Formula	Symmetry	Case	Method	Calculated VBM–CBM gap [eV]
Pb2Hf7O16	R-3	applied [1-100]–[0001] shear of +5.4%	HSE	4.44
ordered Be2ZnSe2.5Te0.5	P3m1	(0001) plane strained biaxially by +0.5%	LDA	1.72
NiAl2	C2/m	-	GGA-PBEsol	0.00
Y2Ni3AlGe4	P-4m2	-	HSE	0.00
C4H10N2O4	Pccn	-	r2SCAN+D3(BJ)	5.66
Ni3AlAg2Cu9	Cm	-	HISS	0.00
ordered Cr4In0.5Ga0.5	P4/m	applied [110]–[001] shear of +4.5%	AM05	0.00
RuWO5	Amm2	+1.5% biaxial strain in the (100) plane, other dimensions held	PBEsol+DMFT	0.00